compound, symmetry, functional, remark, result
KAuS2, P4/mbm, PET-OMat-S (machine-learned potential), without LO-TO splitting, ω_max(Γ) 321 cm-1
cubic AlBaHfIr, F-43m, HSE06 hybrid DFT, -, cell volume per atom 20.2 Å³ per atom